In2Ga3Al3N8 [Pm] / DFT (PBEsol) / calculated energy gap: 1.46 eV
(101̄0) α-zirconium surface, 8.3 Å film / RPBE (remark: doubtful: it includes the strain energy of another functional's geometry) / surface formation energy: 1.70 J/m^2 [experimental value: Zr (α (hcp), P63/mmc): mean surface energy 1.9 J/m²]
defect chalcopyrite zinc indium telluride / DFT (PBE) / a: 6.249 Å / cell parameter along the c axis: 12.62 Å / density: 5.428 g/cm³ / nearest-neighbor distance averaged over all atoms: 2.742 Å / average nearest-neighbor distance around In (CN = 4): 2.850 Å [experimental value: a = 6.122, c = 12.24 Å (defect chalcopyrite, 298 K), density 5.82 g/cm³ (thiogallate)]
RhAsI [P3m1], substitutional germanium impurity at the arsenic site (GeAs), 1 in 9 / PBE+D3(BJ) / density of states N(E) averaged over approximately EF ± 0.4 eV: 0.449 states/eV per atom
NbWS2Se2 [P3m1], neutral W vacancy, 24-atom cell / PBE+D3(BJ) / density of states N(E) averaged over approximately EF ± 0.4 eV: 0.658 states/eV per atom
(100) η2-CuAl surface [C2/m], 15.7 Å film / DFT (PBE) / density of states N(E) averaged over approximately EF ± 0.2 eV: 0.237 states/eV per atom
TaSTe [I4̄m2], neutral tantalum self-interstitial (Taᵢ), 24-atom cell, from the pure elements / DFT (PBE) / E_form: -0.64 eV
rutile TiO2 [P42/mnm], (001) surface, 8.8 Å film / DFT (PBEsol) / surface formation energy: 1.23 J/m^2 [experimental value: TiO2 (rutile, P42/mnm): mean surface energy 2.2 J/m² (calorimetry)]
Hf₂SSeTe₂ [P3m1], substitutional iodine impurity at the sulfur site (IS), 1 in 4 / PBE+D3(BJ) / a: 3.716 Å / cell parameter along the c axis: 13.49 Å / ⟨dNN⟩ (dopant site, 3-fold coordination): 2.978 Å / ΔV_atom/V_atom: 3.767 %
In [I4/mmm] / DFT-LDA / density of states N(E) averaged over approximately EF ± 0.4 eV: 0.454 states/eV per atom
Si2GeC [Cm] / DFT (PBEsol) / minimum distance between any two atoms: 1.898 Å
Au3In [Pmmn], (100) surface, 7.1 Å film / DFT (PBE) / work function Φ: 4.76 eV